Calculated properties

GaN(10-10), with one OH on each top Ga and one H on each top N, after replacing 1.0 OH per nm² by F, reaction OH(surface) + HF(g) → F(surface) + H2O(g), 0.99 nm² cell by HSE06//r2SCAN+rVV10 (remark: not checked against measurements) => mean energy change of the reaction on going from zero to this coverage -0.28 eV
aluminum nitride AlN, yttrium–oxygen defect pair (Y_Al–O_N), charge 0, spin 1/2, about C1 symmetry, nucleus: O with 3 Al at 1.83 to 2.01 Å and 1 Y at 2.22 Å, part of the defect, 2.01 Å from the atom with the most spin by r2SCAN on HSE06 geometries (remark: this charge is never the stable one; in a test radical the isotropic part was over 25% off the all-electron value) => isotropic ¹⁷O hyperfine constant A_iso -91.9 MHz, anisotropic ¹⁷O hyperfine coupling constant b (A∥ = a + 2b) -8.00 MHz
monoclinic HfO2 (P21/c, #14), magnesium–fluorine defect pair (Mg_Hf–F_O), charge 0, spin 1/2, on the O site with 3 Hf at a mean 2.08 Å, about C1 symmetry, nucleus: Hf with 7 O at 2.04 to 2.23 Å, 2.23 Å from the atom with the most spin by PBEsol on HSE06 geometries (remark: this charge is never the stable one; the isotropic part lacks core polarization) => ¹⁷⁷Hf Fermi contact hyperfine interaction -14.0 MHz, ¹⁷⁷Hf anisotropic hyperfine parameter b (A∥ = a + 2b) -0.25 MHz
single Re adatom on bare C54-TiSi2(001), no chemical reaction with the support by RPBE (remark: the same calculation in r2SCAN+rVV10 missed its lab check; rests on an intact structure that is metastable against reacting with the surface; the thin slab distorts; the surface is metastable, as it has a lower form) => energy released on adsorbing a free atom from vacuum (positive if exothermic) 4.99 eV